Relaxed structures from a DFT study of C on P's site at the Ga core of the 30° Shockley partial in GaP (F-43m)

They can include metastable forms and reference structures, such as a clean host or a free molecule. Learned potentials proposed many of the starting structures, and made any amorphous part.

The defect in the dipole's cell (CGa288P287, charge -1), relaxed in r2SCAN:
576
Lattice="20.6184 -18.908 0.9328 19.5518 18.908 -0.8187 0 0 15.4207" pbc="T T T"
P 12.028 9.045 -0.343
Ga 27.611 9.826 -0.276
P 16.536 5.899 -0.174
Ga 25.435 6.672 -0.197
P 18.734 9.036 -0.155
P 25.403 9.029 -0.201
Ga 14.28 9.818 -0.222
Ga 20.962 9.808 -0.151
P 14.295 12.184 -0.197
P 21.066 2.747 -0.066
Ga 16.601 3.546 -0.11
Ga 23.284 3.532 -0.092
P 23.219 5.888 -0.145
Ga 18.769 6.68 -0.143
P 20.967 12.171 -0.117
Ga 16.541 12.954 -0.126
Ga 23.185 12.953 -0.144
P 23.21 15.316 -0.072
Ga 21.178 0.392 0.045
P 16.598 15.319 -0.041
Ga 18.838 16.123 -0.017
P 12.471 -0.441 0.14
Ga 14.626 0.401 0.052
Ga 25.828 -2.744 0.23
Ga 12.49 -2.807 0.277
P 28.176 -6.67 0.388
P 30.433 -3.452 0.389
Ga 10.309 -6.061 0.451
Ga 30.42 -5.84 0.481
P 10.344 -3.745 0.457
P 8.064 -6.739 0.571
Ga 5.86 -2.793 0.689
Ga 32.705 -2.71 0.827
P 5.907 -0.413 0.824
Ga 3.758 0.422 0.93
P 39.647 -0.413 1.061
Ga 37.441 0.384 1.119
P 32.873 -0.361 1.229
P 4.06 2.773 1.156
Ga 6.33 3.544 1.22
P 6.388 5.907 1.319
Ga 33.165 3.599 1.44
P 33.198 5.95 1.476
Ga 8.645 6.664 1.501
P 9.214 -0.602 1.617
P 10.987 2.699 1.625
P 30.953 2.884 1.607
Ga 28.752 6.729 1.611
P 28.73 9.076 1.636
Ga 10.918 9.856 1.568
Ga 13.217 3.535 1.734
P 13.167 5.894 1.66
P 26.554 5.904 1.725
Ga 15.412 6.677 1.747
P 15.397 9.038 1.725
Ga 24.29 9.807 1.739
P 24.401 2.75 1.841
P 17.723 2.752 1.842
Ga 26.61 3.542 1.777
P 19.881 5.894 1.795
Ga 22.105 6.672 1.784
P 22.072 9.029 1.776
Ga 17.637 9.809 1.809
P 17.643 12.172 1.81
P 24.289 12.166 1.767
Ga 19.872 12.958 1.829
P 28.888 -0.392 1.881
Ga 24.532 0.393 1.938
Ga 19.947 3.541 1.853
P 19.919 15.324 1.904
Ga 22.143 16.125 1.886
P 15.649 -0.397 2.033
P 22.317 -0.392 1.979
Ga 11.305 0.376 1.994
Ga 17.86 0.4 1.992
P 18.011 -16.15 2.121
Ga 20.233 -15.348 2.089
P 20.231 -3.539 2.108
Ga 15.775 -2.754 2.133
Ga 22.454 -2.75 2.112
P 20.296 -12.985 2.164
Ga 15.861 -12.183 2.221
Ga 22.527 -12.197 2.175
P 15.863 -9.826 2.244
P 22.552 -9.833 2.201
Ga 24.79 -9.05 2.244
Ga 18.085 -9.042 2.203
P 18.064 -6.683 2.187
P 24.78 -6.687 2.219
Ga 20.289 -5.898 2.172
P 13.57 -3.56 2.222
P 26.975 -3.535 2.198
Ga 29.21 -2.711 2.239
Ga 30.943 0.625 2.24
Ga 13.606 -5.92 2.264
Ga 27.019 -5.897 2.289
Ga 9.187 -2.891 2.309
P 29.294 -9.863 2.395
Ga 11.407 -9.077 2.373
P 11.399 -6.726 2.4
P 31.544 -6.67 2.446
Ga 6.949 -5.964 2.513
P 6.972 -3.61 2.563
Ga 7.213 0.391 2.632
Ga 33.802 -5.923 2.659
P 33.847 -3.558 2.739
Ga 36.117 -2.8 2.836
P 2.734 -0.411 2.862
Ga 0.535 0.398 2.919
P 36.344 -0.433 3.032
Ga 34.151 0.353 3.127
P 7.501 2.711 3.135
P 34.25 2.748 3.325
Ga 32.093 6.719 3.424
Ga 9.783 3.448 3.48
Ga 29.884 3.694 3.547
P 9.78 5.838 3.46
P 29.855 6.018 3.539
P 12.047 9.045 3.524
Ga 12.023 6.667 3.566
Ga 27.608 9.831 3.584
P 14.352 2.747 3.704
P 27.725 2.757 3.696
P 16.534 5.899 3.691
P 23.222 5.895 3.712
Ga 18.776 6.687 3.726
Ga 25.436 6.684 3.658
P 25.389 9.041 3.669
Ga 14.311 9.817 3.669
Ga 20.96 9.798 3.718
P 14.292 12.185 3.668
P 20.973 12.17 3.746
Ga 23.191 12.96 3.713
Ga 27.802 0.374 3.825
P 21.063 2.77 3.803
Ga 16.591 3.545 3.751
Ga 23.283 3.54 3.763
P 18.732 9.039 3.769
Ga 16.547 12.924 3.767
P 16.586 15.301 3.835
P 23.254 15.329 3.782
Ga 18.816 16.119 3.847
P 19.001 -0.393 3.912
P 25.604 -0.403 3.904
Ga 14.474 0.399 3.932
Ga 21.204 0.411 3.898
P 21.333 -16.14 4.011
Ga 23.571 -15.341 4.023
Ga 19.113 -2.75 4.026
P 12.23 -0.415 4.039
Ga 16.904 -15.352 4.065
P 16.961 -12.985 4.132
P 23.641 -12.98 4.106
Ga 19.182 -12.195 4.1
P 19.198 -9.832 4.127
Ga 21.427 -9.047 4.126
P 21.41 -6.686 4.108
Ga 16.95 -5.902 4.117
Ga 23.643 -5.904 4.132
P 16.899 -3.543 4.057
P 23.586 -3.545 4.06
Ga 12.436 -2.769 4.138
Ga 25.818 -2.753 4.092
Ga 25.885 -12.199 4.169
P 25.92 -9.831 4.186
Ga 14.754 -9.05 4.184
P 14.735 -6.695 4.175
P 28.176 -6.667 4.242
P 30.445 -3.447 4.239
P 12.541 -9.845 4.267
Ga 28.167 -9.045 4.292
Ga 10.252 -5.904 4.316
Ga 30.422 -5.836 4.335
P 10.218 -3.511 4.328
P 8.052 -6.722 4.429
Ga 5.93 -2.794 4.538
P 6.186 -0.425 4.634
Ga 32.739 -2.74 4.671
Ga 31.011 0.622 4.722
Ga 3.939 0.394 4.753
P 39.582 -0.415 4.934
Ga 37.382 0.392 5.003
P 4.09 2.758 5.001
P 33.062 -0.417 5.074
Ga 6.347 3.531 5.061
P 6.396 5.899 5.163
Ga 33.186 3.605 5.276
P 33.207 5.955 5.332
Ga 8.647 6.664 5.348
P 30.989 2.869 5.424
Ga 10.907 9.859 5.414
P 10.947 2.676 5.506
P 13.158 5.881 5.52
Ga 28.747 6.735 5.49
P 28.732 9.08 5.495
Ga 13.2 3.517 5.601
Ga 26.602 3.546 5.612
P 26.549 5.906 5.579
Ga 15.403 6.685 5.612
Ga 22.087 6.685 5.632
P 15.461 9.039 5.602
Ga 24.241 9.799 5.612
P 24.275 12.156 5.63
P 29.065 -0.342 5.727
P 17.73 2.763 5.695
P 24.395 2.751 5.697
Ga 19.938 3.587 5.723
P 19.858 5.947 5.691
P 22.014 9.034 5.673
P 17.66 12.11 5.686
Ga 19.861 12.954 5.691
P 19.925 15.322 5.75
Ga 22.147 16.127 5.727
P 15.672 -0.396 5.831
P 22.297 -0.397 5.845
Ga 17.876 0.409 5.814
Ga 24.501 0.394 5.817
Ga 20.223 -15.344 5.948
Ga 17.785 9.706 5.893
P 17.998 -16.144 5.98
P 20.291 -12.981 6.021
Ga 22.523 -12.189 6.032
P 18.064 -6.683 6.047
Ga 20.288 -5.899 6.03
P 13.574 -3.563 6.044
P 20.228 -3.54 5.968
Ga 15.778 -2.754 5.973
Ga 22.451 -2.753 5.969
Ga 11.175 0.369 6.045
Ga 15.867 -12.18 6.076
P 15.867 -9.823 6.104
P 22.551 -9.827 6.057
Ga 18.087 -9.042 6.061
Ga 24.79 -9.044 6.102
P 24.786 -6.679 6.075
Ga 13.612 -5.922 6.103
Ga 27.028 -5.884 6.143
P 26.997 -3.518 6.051
Ga 29.238 -2.679 6.087
P 29.288 -9.864 6.244
Ga 11.41 -9.079 6.194
P 11.403 -6.73 6.191
P 31.539 -6.668 6.301
Ga 6.935 -5.979 6.381
Ga 9.151 -2.89 6.378
Ga 33.796 -5.918 6.525
P 6.944 -3.63 6.457
P 33.832 -3.551 6.616
Ga 36.096 -2.778 6.696
P 2.766 -0.406 6.653
Ga 0.561 0.399 6.725
Ga 7.079 0.405 6.687
P 36.272 -0.409 6.926
Ga 34.062 0.415 7.048
P 7.46 2.735 7.013
P 9.155 -0.596 7.062
P 34.237 2.783 7.192
Ga 9.757 3.467 7.347
P 9.768 5.849 7.317
Ga 32.085 6.725 7.278
Ga 29.891 3.591 7.382
P 29.87 5.95 7.384
Ga 12.015 6.669 7.417
P 12.025 9.045 7.366
Ga 27.603 9.827 7.434
P 27.707 2.774 7.541
P 16.584 5.955 7.535
Ga 25.424 6.672 7.514
P 25.394 9.029 7.509
Ga 14.284 9.804 7.486
P 14.301 12.179 7.513
Ga 27.879 0.421 7.619
P 14.394 2.769 7.556
P 21.064 2.758 7.644
Ga 23.281 3.544 7.618
Ga 16.623 3.597 7.599
P 23.208 5.897 7.565
Ga 18.76 7.006 7.562
C 18.742 9.032 7.556
Ga 20.655 9.704 7.562
P 20.932 12.104 7.595
Ga 23.144 12.916 7.567
Ga 16.555 12.955 7.586
P 23.197 15.291 7.639
P 25.664 -0.391 7.73
P 16.597 15.322 7.67
Ga 18.835 16.126 7.694
P 18.963 -0.392 7.773
Ga 14.633 0.42 7.762
Ga 21.176 0.402 7.756
P 21.341 -16.141 7.857
Ga 16.903 -15.347 7.928
Ga 23.579 -15.344 7.866
P 16.883 -3.539 7.914
P 23.596 -3.538 7.913
Ga 19.1 -2.748 7.882
Ga 25.828 -2.744 7.94
P 12.477 -0.431 7.85
P 16.961 -12.982 7.991
P 23.645 -12.982 7.952
Ga 19.183 -12.194 7.958
Ga 25.89 -12.208 8.018
P 19.201 -9.831 7.983
P 25.92 -9.838 8.04
Ga 14.743 -9.048 8.04
Ga 21.429 -9.045 7.983
P 14.72 -6.688 8.033
P 21.416 -6.684 7.963
Ga 16.939 -5.899 7.973
Ga 23.648 -5.899 7.986
Ga 12.493 -2.8 7.987
P 12.521 -9.825 8.122
Ga 28.167 -9.049 8.146
P 28.172 -6.67 8.098
P 30.43 -3.451 8.099
Ga 10.309 -6.059 8.161
Ga 30.416 -5.839 8.191
P 10.346 -3.743 8.167
P 8.063 -6.739 8.281
Ga 5.847 -2.807 8.399
Ga 32.702 -2.707 8.537
P 5.903 -0.423 8.534
Ga 3.758 0.421 8.64
P 39.645 -0.41 8.771
Ga 37.441 0.39 8.83
P 32.871 -0.359 8.939
P 4.059 2.772 8.866
Ga 6.329 3.543 8.93
P 6.386 5.906 9.03
Ga 33.164 3.601 9.151
P 33.199 5.951 9.187
Ga 8.643 6.664 9.21
Ga 17.782 9.708 9.212
P 9.214 -0.603 9.326
P 10.989 2.7 9.334
P 30.952 2.885 9.318
Ga 28.751 6.728 9.319
P 28.733 9.075 9.34
Ga 10.908 9.857 9.268
Ga 13.219 3.539 9.441
P 13.168 5.897 9.367
P 26.553 5.903 9.431
Ga 15.409 6.693 9.431
P 15.456 9.045 9.398
P 22.014 9.035 9.438
Ga 24.242 9.803 9.426
P 17.725 2.763 9.548
P 24.401 2.751 9.548
Ga 26.61 3.541 9.486
Ga 19.935 3.587 9.54
P 19.855 5.947 9.456
Ga 22.085 6.685 9.497
P 17.658 12.109 9.485
P 24.281 12.162 9.473
Ga 19.857 12.954 9.513
P 28.888 -0.392 9.592
Ga 24.533 0.394 9.646
P 19.918 15.321 9.612
Ga 22.14 16.121 9.592
P 15.651 -0.391 9.742
P 22.319 -0.396 9.682
Ga 11.304 0.377 9.704
Ga 17.862 0.409 9.699
P 18.011 -16.146 9.832
Ga 20.234 -15.347 9.8
P 20.232 -3.539 9.817
Ga 22.456 -2.752 9.819
Ga 15.776 -2.75 9.842
P 20.296 -12.984 9.875
Ga 15.862 -12.183 9.932
Ga 22.527 -12.197 9.886
P 22.551 -9.833 9.913
Ga 18.086 -9.042 9.913
P 18.065 -6.683 9.897
P 24.779 -6.687 9.93
Ga 20.289 -5.898 9.882
P 13.571 -3.557 9.932
P 26.975 -3.535 9.909
Ga 29.209 -2.711 9.949
P 15.865 -9.825 9.955
Ga 24.788 -9.051 9.956
Ga 13.607 -5.919 9.973
Ga 27.018 -5.897 10
Ga 9.184 -2.892 10.017
Ga 30.942 0.626 9.951
P 29.287 -9.863 10.102
Ga 11.409 -9.076 10.081
P 11.4 -6.725 10.109
P 31.541 -6.669 10.153
Ga 6.941 -5.968 10.22
P 6.969 -3.614 10.272
Ga 7.212 0.388 10.34
Ga 33.8 -5.92 10.356
P 33.845 -3.555 10.446
Ga 36.113 -2.788 10.537
P 2.733 -0.413 10.572
Ga 0.536 0.399 10.629
P 36.341 -0.425 10.74
Ga 34.149 0.357 10.836
P 7.5 2.709 10.844
P 34.249 2.751 11.036
Ga 32.093 6.72 11.135
Ga 9.782 3.448 11.187
P 9.779 5.838 11.169
P 29.854 6.019 11.248
P 12.047 9.045 11.213
Ga 29.884 3.695 11.257
Ga 12.023 6.668 11.268
P 18.731 9.038 11.34
P 25.387 9.041 11.347
Ga 14.311 9.82 11.312
Ga 27.607 9.83 11.28
P 14.352 2.747 11.412
P 27.725 2.757 11.406
P 16.534 5.899 11.384
P 23.222 5.894 11.415
Ga 18.777 6.687 11.41
Ga 25.435 6.684 11.363
Ga 20.959 9.798 11.401
P 14.292 12.187 11.364
P 20.973 12.17 11.438
Ga 16.548 12.925 11.411
Ga 23.191 12.96 11.418
Ga 27.801 0.374 11.536
P 21.063 2.767 11.481
Ga 16.591 3.545 11.456
Ga 23.282 3.539 11.469
P 16.586 15.302 11.524
P 23.254 15.329 11.49
Ga 18.816 16.12 11.549
P 19.001 -0.394 11.618
P 25.604 -0.403 11.613
Ga 14.475 0.399 11.64
Ga 21.204 0.409 11.595
P 21.333 -16.14 11.722
Ga 23.571 -15.341 11.733
Ga 19.113 -2.751 11.735
P 12.23 -0.415 11.749
Ga 16.904 -15.351 11.776
P 16.961 -12.984 11.844
P 23.642 -12.979 11.816
Ga 19.183 -12.195 11.81
P 19.198 -9.832 11.838
Ga 21.427 -9.047 11.837
P 21.41 -6.686 11.819
Ga 16.95 -5.902 11.826
Ga 23.643 -5.904 11.843
P 16.9 -3.544 11.766
P 23.586 -3.545 11.77
Ga 12.436 -2.769 11.847
Ga 25.818 -2.753 11.803
Ga 25.885 -12.198 11.88
P 25.92 -9.83 11.898
Ga 14.753 -9.05 11.894
P 14.735 -6.695 11.885
P 30.445 -3.447 11.949
P 12.541 -9.844 11.977
Ga 28.168 -9.045 12.003
P 28.176 -6.666 11.953
Ga 10.251 -5.904 12.024
Ga 30.422 -5.836 12.042
P 10.218 -3.511 12.036
P 8.052 -6.722 12.134
Ga 5.93 -2.794 12.247
P 6.187 -0.425 12.344
Ga 32.738 -2.739 12.378
Ga 31.011 0.622 12.433
Ga 3.939 0.394 12.46
P 39.581 -0.414 12.643
Ga 37.382 0.393 12.712
P 4.09 2.759 12.711
P 33.061 -0.416 12.784
Ga 6.348 3.532 12.769
P 6.398 5.9 12.873
Ga 33.185 3.605 12.987
P 33.206 5.955 13.043
P 30.988 2.869 13.135
Ga 8.65 6.664 13.058
Ga 10.919 9.859 13.115
P 10.944 2.675 13.215
P 13.155 5.878 13.227
Ga 28.747 6.736 13.199
P 28.727 9.081 13.199
Ga 13.196 3.511 13.307
Ga 26.601 3.546 13.321
P 26.549 5.907 13.286
Ga 15.404 6.668 13.297
Ga 22.106 6.67 13.345
P 15.394 9.031 13.275
P 22.07 9.027 13.335
Ga 17.636 9.805 13.295
Ga 24.287 9.802 13.299
P 24.283 12.16 13.335
P 29.065 -0.342 13.438
P 24.394 2.749 13.403
P 17.728 2.752 13.401
Ga 19.951 3.54 13.41
P 19.883 5.893 13.354
P 17.645 12.167 13.359
Ga 19.874 12.957 13.375
Ga 22.15 16.13 13.433
P 15.67 -0.402 13.54
P 22.295 -0.396 13.55
Ga 17.875 0.399 13.521
Ga 24.501 0.392 13.526
P 19.926 15.324 13.456
P 17.998 -16.144 13.691
Ga 20.223 -15.344 13.658
P 20.292 -12.981 13.731
Ga 22.523 -12.189 13.742
Ga 20.287 -5.899 13.74
P 20.228 -3.541 13.678
Ga 15.777 -2.759 13.682
Ga 22.45 -2.753 13.677
Ga 15.866 -12.18 13.787
P 15.865 -9.823 13.815
P 22.552 -9.826 13.768
Ga 18.086 -9.042 13.771
Ga 24.792 -9.043 13.814
P 18.063 -6.683 13.758
P 24.787 -6.678 13.786
Ga 13.611 -5.925 13.812
P 13.572 -3.566 13.753
P 26.997 -3.517 13.762
Ga 29.238 -2.679 13.798
Ga 11.175 0.367 13.754
Ga 11.406 -9.08 13.902
P 11.401 -6.731 13.9
Ga 27.029 -5.884 13.854
P 29.297 -9.863 13.952
P 31.542 -6.668 14.008
Ga 6.942 -5.975 14.088
Ga 9.154 -2.888 14.087
Ga 33.798 -5.918 14.222
P 6.947 -3.626 14.167
P 33.834 -3.553 14.323
Ga 36.1 -2.787 14.397
P 2.766 -0.403 14.362
Ga 0.561 0.399 14.434
Ga 7.082 0.409 14.396
P 36.274 -0.416 14.634
P 7.462 2.739 14.722
P 9.155 -0.596 14.773
Ga 34.064 0.411 14.758
P 34.238 2.78 14.902
P 9.771 5.85 15.027
Ga 32.084 6.725 14.989
Ga 9.758 3.468 15.058
Ga 29.89 3.592 15.092
P 29.869 5.952 15.095
Ga 12.019 6.668 15.128
Ga 27.878 0.421 15.329
P 14.374 2.745 15.266
P 27.705 2.775 15.252
P 25.663 -0.391 15.441
P 18.962 -0.395 15.484
P 21.341 -16.141 15.567
Ga 16.903 -15.349 15.639
Ga 23.58 -15.344 15.576
P 16.881 -3.541 15.624
P 23.594 -3.536 15.623
Ga 19.099 -2.751 15.592
P 16.961 -12.983 15.702
P 23.646 -12.981 15.663
Ga 19.183 -12.194 15.668
Ga 25.892 -12.207 15.728
P 19.201 -9.831 15.694
Ga 21.429 -9.045 15.693
P 14.719 -6.689 15.743
P 21.415 -6.683 15.674
Ga 16.938 -5.901 15.683
Ga 23.647 -5.897 15.697
P 12.517 -9.825 15.833
P 25.926 -9.837 15.75
Ga 14.74 -9.048 15.75
Ga 28.175 -9.05 15.857
